{"compound": "TaMoN", "space_group": "P4/nmm", "system": "Pb_Ta defect, 1 in 8", "method": "PET-OMat-S (machine-learned potential)", "substitution energy [eV]": 5.61}
{"compound": "ScZn2", "space_group": "P6_3/mmc", "system": "In_Zn defect (6-fold site), 1 in 24", "method": "HSE06", "substitution energy [eV]": 0.01}
{"compound": "W2C", "space_group": "P-31m", "system": "Mo_W defect, 1 in 18", "method": "r²SCAN", "substitution energy [eV]": -0.24}
{"compound": "trirutile Ta2VO6", "system": "Sn_V defect, 1 in 4", "method": "MS1", "remark": "not the ground state; doubtful: it includes the strain energy of another functional's geometry", "substitution energy [eV]": 4.04}
{"compound": "Ga5Al3As6Sb2", "space_group": "Pm", "system": "Te_Sb defect (next to 1 Al and 3 Ga), 1 in 4", "method": "PET-OMAD-S (machine-learned potential)", "substitution energy [eV]": -0.32}
{"compound": "TiIr6Rh", "space_group": "Fm-3m", "system": "Fe substituting for Rh, 1 in 4", "method": "r2SCAN+rVV10", "remark": "doubtful", "substitution energy [eV]": -0.11}
{"compound": "TaS2", "space_group": "R-3m", "system": "Pt_Ta defect, 1 in 8", "method": "HSE06", "remark": "doubtful: it includes the strain energy of another functional's geometry", "substitution energy [eV]": 3.19}
{"compound": "ZnAlNO", "space_group": "Pmc2_1", "system": "Cl_O defect, 1 in 8", "method": "BEEF-vdW", "remark": "doubtful: it includes the strain energy of another functional's geometry", "substitution energy [eV]": 4.88}
{"compound": "L10 AuCu", "space_group": "P4/mmm", "system": "In substituting for Cu, 1 in 16", "method": "GGA-PBEsol", "remark": "doubtful: it relaxed to a cell whose proportions differ from the given one's by over 8%", "substitution energy [eV]": -0.01}
{"compound": "SnGe2", "space_group": "I4_1/amd", "system": "Al_Sn defect, 1 in 10", "method": "HSE06", "substitution energy [eV]": 0.14}
{"compound": "Sr2FeNiO6", "space_group": "Fm-3m", "system": "Cu_Fe defect, 1 in 4", "method": "WC", "remark": "doubtful: it includes the strain energy of another functional's geometry", "substitution energy [eV]": 3.78}
{"compound": "CdZn3S2Se2", "space_group": "Cm", "system": "Au_Cd defect, 1 in 4", "method": "r2SCAN+rVV10+SOC", "remark": "doubtful: it includes the strain energy of another functional's geometry", "substitution energy [eV]": 2.56}
{"compound": "MoSi2-type Ti2Pd", "space_group": "I4/mmm", "system": "Ir_Ti defect, 1 in 18", "method": "HSE06", "substitution energy [eV]": -0.43}
{"compound": "Rb2BaO2", "space_group": "C2/m", "system": "Cl substituting for O, 1 in 14", "method": "vdW-DF-cx", "remark": "doubtful: it includes the strain energy of another functional's geometry", "substitution energy [eV]": -0.07}
{"compound": "BaTiS4", "space_group": "C2/c", "system": "Zr_Ti defect, 1 in 8", "method": "optPBE-vdW", "remark": "doubtful: it includes the strain energy of another functional's geometry", "substitution energy [eV]": -0.56}
{"compound": "blue gold (AuIn2)", "system": "Sr_In defect, 1 in 16", "method": "HSE06", "substitution energy [eV]": -0.36}